1. ZrNbMn4 (P-3m1): MACE-MPA-0 (machine-learned potential) shear modulus (Hill average) 40.26 GPa, Young's modulus (Hill average) 111.6 GPa, elastic constant C11 223.0 GPa, elastic constant C12 148.1 GPa, elastic constant C13 124.7 GPa, elastic constant C33 235.9 GPa
2. Pb4SnSe4Te (Cm), Sb-for-Pb substitution (site 2 of 4), 1 in 12: r2SCAN substitution energy 1.8 eV
3. Sr4In2N (I41/amd), P substituting for N, 1 in 4: r²SCAN+D3(BJ)-ATM density of states within about 0.4 eV of the Fermi level 0.465 states/eV per atom
4. Rb2CoF6 (Fm-3m): PBEsol+SOC density of states within about 0.4 eV of the Fermi level 0.478 states/eV per atom, largest spin moment on one atom 0.808 μB, largest orbital moment on one atom, in size 0.226 μB
5. Zr2Nb3Fe (R-3m): WC density of states within about 0.4 eV of the Fermi level 0.953 states/eV per atom
6. BeCd2SeTe2 (I-4m2): rev-vdW-DF2 calculated smallest direct gap 0.865 eV
7. (110)-oriented Ta3W4Mo surface (P4/mmm), 9.0 Å film: r2SCAN work function 4.8 eV
8. (010)-oriented Sc3BiS6 surface (P21/m), 3.8 Å film: r2SCAN surface energy 0.4 J/m2